Formula	Space group	Case	Theory	Remark	Result
Co4Pt3Ni	Immm	-	HSE06	-	magnetic moment 1.3 Bohr magnetons per atom
ordered Mg0.25Zn0.75Te	P3m1	(11-20) surface plane, 10.8 Å thick layer	HSE06	-	surface energy per unit area 0.2 J/m^2
PdNi4Cu4	I4/mmm	(001) surface, 5.3 Å film	optPBE-vdW	-	density of states N(E) averaged over approximately EF ± 0.2 eV 1.334 states/eV per atom; spin polarization around the Fermi energy -64.16 %; largest single-site spin moment (m_max) 0.563 μB
In2GaN3	C222_1	sulfur on the nitrogen site (next to 1 Ga and 3 In), 1 out of 12	HSE06	-	calculated largest gap near EF 0.829 eV; calculated HOMO-LUMO energy gap ΔEHL 0.000 eV
YSc2Pd3	P4/mmm	(110) surface, 7.1 Å film	r2SCAN	-	surface energy per unit area 1.2 J/m^2
Tl2PdCl3Br	Amm2	lead on the thallium site, 1 out of 8	HSE06	-	ΔE_sub 0.8 eV
Fe4Co3	I4/mmm	-	LDA	-	magnetic moment 2.3 Bohr magnetons per atom
TaWMo	I4mm	-	r2SCAN+SOC	-	density of states N(E) averaged over approximately EF ± 0.2 eV 0.381 states/eV per atom; mean Fermi speed 7.595 10⁵ m/s
Ru2Ni3Si5	Cmmm	-	r2SCAN	-	calculated Eg 0.0 eV
Al3PAsSb	P3m1	neutral As vacancy (site 1 of 2), 48-atom cell, from the pure elements	PBEsol	doubtful	E_f 3.6 eV
ordered SrBa1.5Ca0.5NSb	Fmmm	-	PET-OMat-S (machine-learned potential)	-	G_VRH 28.98 GPa; Hill Young's modulus EH 70.33 GPa; largest normal-mode wavenumber at the simulation cell's Brillouin-zone center 360.1 cm⁻¹; alloy formation enthalpy from the P4/mmm parent compounds SrCa2NSb and SrBa2NSb 20.11 meV/atom; ν_VRH 0.213; vL (polycrystal) 4.037 km/s
SrCo5P2	Immm	-	PET-OMat-S (machine-learned potential)	-	V/N 13 Å3/atom
YPtSi2	P21/m	-	r2SCAN	-	density of states N(E) averaged over approximately EF ± 0.4 eV 0.305 states/eV per atom
NbIr2	I4_1/amd	(001) surface plane, 18.0 Å thick layer	LDA (VWN)	doubtful: it includes the strain energy of another functional's geometry	surface energy per unit area 3.3 J/m^2
V5P3	P63/mcm	neutral V vacancy (8-fold site), 32-atom cell	PBEsol+DMFT	-	maximum long-time d-shell magnetic moment in the paramagnetic phase 0.355 μB; largest instantaneous d-shell magnetic moment 1.922 μB
Ni2AuAgSn4	C2/m	neutral tin-site vacancy (next to 1 Ag, 2 Au and 3 Ni), 32-atom supercell	HSE06	-	density of states N(E) averaged over approximately EF ± 0.4 eV 0.402 states/eV per atom
Hf2CSb	R-3m	(11-20) surface plane, 6.8 Å thick layer	HSE06	-	calculated Eg 0.0 eV
Fe2NiGa	F-43m	neutral nickel-site vacancy, 32-atom supercell	PBEsol	-	density of states N(E) averaged over approximately EF ± 0.4 eV 0.716 states/eV per atom; spin polarization around the Fermi energy -16.84 %; largest single-site spin moment (m_max) 2.604 μB
InGaAlSb3	Amm2	germanium on the aluminum site, 1 out of 4	HSE06	-	ΔE_sub 0.4 eV
Sr3Au2Sn2	C2/m	(001) surface plane, 15.1 Å thick layer	r2SCAN	-	density of states N(E) averaged over approximately EF ± 0.2 eV 0.770 states/eV per atom
BaCa3Al8	P3m1	Hf substituting for Ca (next to 12 Al, 3 Ba and 1 Ca), 1 in 9	PET-OMat-S (machine-learned potential)	-	ΔE_sub 0.9 eV
CmO2	Fm-3m	-	r2SCAN	doubtful	density of states N(E) averaged over approximately EF ± 0.4 eV 0.579 states/eV per atom; spin polarization around the Fermi energy 100 %
NbMo	P4/nmm	(100) surface, 4.5 Å film	WC	-	calculated Eg 0.0 eV
Mg4LaIr2	P4_2/mnm	-	PBEsol	-	formation energy from the elements -0.4 eV atom⁻¹
HfTi2Al4	I4/mmm	-	LDA	doubtful: it includes the strain energy of another functional's geometry	formation energy from the elements -0.4 eV atom⁻¹
SnAs	P6_3/mmc	(10-10) surface plane, 10.3 Å thick layer	HISS	-	calculated Eg 0.0 eV
FeAl2B2	P4/mbm	neutral native boron interstitial, 40-atom supercell	PBEsol	-	density of states N(E) averaged over approximately EF ± 0.4 eV 0.313 states/eV per atom; spin polarization around the Fermi energy 1.38 %; net spin magnetisation per cell 2.893 μB; largest single-site spin moment (m_max) 0.507 μB
MgZrNi2Bi2	I-42d	(110) surface plane, 8.7 Å thick layer	r2SCAN	-	ionisation energy 4.0 eV
ordered Sn0.2Ge0.8S0.2Se0.8	Cm	-	HISS	-	calculated largest gap near EF 0.440 eV; calculated HOMO-LUMO energy gap ΔEHL 0.440 eV
Co3PdNi2	P4/mmm	(110) surface, 7.1 Å film	HSE06	-	calculated Eg 0.0 eV
RhCoZnGa	F-43m	indium on the gallium site, 1 out of 8	r2SCAN+SOC	-	density of states N(E) averaged over approximately EF ± 0.4 eV 0.499 states/eV per atom
TiNb2Si5Ge	C2	-	HSE03	-	calculated Eg 0.0 eV